{"formula": "beta-Si3N4", "case": "defect pair of P on the Si site and P on the Si site, energetically preferred configuration in each charge state", "xc": "HSE", "remark": "the pair may not be bound; not checked against measurements", "lowest eigenvalue of the elastic dipole tensor in charge state +2, with the Fermi level at the VBM (positive for lattice expansion) [eV]": -12.2, "P2 (principal elastic dipole components ordered P1 ≤ P2 ≤ P3, positive = expansive), q = +2, EF = E_VBM [eV]": -8.9, "maximum principal elastic dipole, charge +2, EF − E_VBM = 0 (positive for expansion) [eV]": -7.3}
{"formula": "4H-SiC", "sg": "P63mc", "case": "defect pair of B on the Si site and F on the C site, energetically preferred configuration in each charge state", "xc": "DD-r²SCAN", "remark": "not checked against measurements", "algebraically smallest eigenvalue of Pij, the elastic dipole tensor, in the 0 charge state (positive if the crystal expands) [eV]": -19.4, "P2 (q = 0), elastic dipole tensor eigenvalue with P1 ≤ P2 ≤ P3 (positive for expansion) [eV]": 5.9, "maximum eigenvalue of the elastic dipole tensor Pij for q = 0 (positive = expansive) [eV]": 8.0}
{"formula": "monoclinic HfO2", "sg": "P21/c", "case": "vanadium (V, which isn't a vacancy) on Hf's site, in its lowest form at each charge", "xc": "HSE", "remark": "the supercell may bias an open shell's anisotropy; not checked against measurements", "lowest eigenvalue of the elastic dipole tensor in charge state -1, with the Fermi level at the VBM (positive for lattice expansion) [eV]": -6.9, "P2 (principal elastic dipole components ordered P1 ≤ P2 ≤ P3, positive = expansive), q = -1, EF = E_VBM [eV]": -5.8, "maximum principal elastic dipole, charge -1, EF − E_VBM = 0 (positive for expansion) [eV]": -1.0}
{"formula": "wurtzite AlN", "sg": "P63mc", "case": "interstitial N, in its lowest form at each charge", "xc": "HSE", "remark": "not checked against measurements", "algebraically smallest eigenvalue of Pij, the elastic dipole tensor, in the 0 charge state (positive if the crystal expands) [eV]": 11.1, "P2 (q = 0), elastic dipole tensor eigenvalue with P1 ≤ P2 ≤ P3 (positive for expansion) [eV]": 12.0, "maximum eigenvalue of the elastic dipole tensor Pij for q = 0 (positive = expansive) [eV]": 20.8}
{"formula": "α-Al2O3", "case": "Y on the Al site, energetically preferred configuration in each charge state", "xc": "HSEsol", "remark": "the supercell may bias an open shell's anisotropy; not checked against measurements", "lowest eigenvalue of the elastic dipole tensor in charge state +1, with the Fermi level at the VBM (positive for lattice expansion) [eV]": 19.8, "P2 (principal elastic dipole components ordered P1 ≤ P2 ≤ P3, positive = expansive), q = +1, EF = E_VBM [eV]": 21.8, "maximum principal elastic dipole, charge +1, EF − E_VBM = 0 (positive for expansion) [eV]": 25.6}
{"formula": "wurtzite GaN", "case": "defect pair of As on the N site and As on the N site, energetically preferred configuration in each charge state", "xc": "r²SCAN", "remark": "not checked against measurements", "lowest eigenvalue of the elastic dipole tensor in charge state +2, with the Fermi level at the VBM (positive for lattice expansion) [eV]": 25.0, "P2 (principal elastic dipole components ordered P1 ≤ P2 ≤ P3, positive = expansive), q = +2, EF = E_VBM [eV]": 46.1, "maximum principal elastic dipole, charge +2, EF − E_VBM = 0 (positive for expansion) [eV]": 49.6}
{"formula": "diamond cubic Si", "sg": "Fd-3m", "case": "In on Si's site next to a vacancy of Si, in its lowest form at each charge", "xc": "r²SCAN", "lowest eigenvalue of the elastic dipole tensor in charge state +1, with the Fermi level at the VBM (positive for lattice expansion) [eV]": -14.3, "P2 (principal elastic dipole components ordered P1 ≤ P2 ≤ P3, positive = expansive), q = +1, EF = E_VBM [eV]": -2.9, "maximum principal elastic dipole, charge +1, EF − E_VBM = 0 (positive for expansion) [eV]": -2.9}